DFT results

| crystal | space group | system | theory | remark | result |
|---|---|---|---|---|---|
| ZrVS₃Se | Pm | +0.75% [010] uniaxial strain | rVV10 | - | net spin moment 0.2 μB/atom |
| Co5Ni | Cmmm | - | r²SCAN+rVV10 | - | average volume per atom 11 Å³ per atom |
| NiGe3S4 | Pmmm | - | GGA-PBEsol | - | density of states N(E) averaged over approximately E_F ± 0.2 eV 0.489 states/eV per atom; spin polarization P close to the Fermi level -1.22 %; largest atomic spin magnetic moment 0.081 μB |
| In₂O₃ | Cmc2₁ | - | LDA | doubtful | hole eff. mass (directional harmonic avg.) 2.267 m0 |
| ZnPbTe₂ | P4/mmm | - | WC | - | density of states N(E) averaged over approximately E_F ± 0.2 eV 0.304 states/eV per atom; Fermi-surface average of v_F 5.643 10⁵ m/s |
| Zn₃Se₂S | Pm | - | DD-r²SCANH | - | calculated energy band gap 3.0 eV |
| MnAuF6 | R-3 | - | TM | - | density of states N(E) averaged over approximately E_F ± 0.2 eV 0.512 states/eV per atom; spin polarization P close to the Fermi level 99.98 %; largest atomic spin magnetic moment 2.752 μB |
| Pd₃TaTeSe₇ | Pm | - | r²SCAN+SOC | - | density of states N(E) averaged over approximately E_F ± 0.4 eV 0.375 states/eV per atom |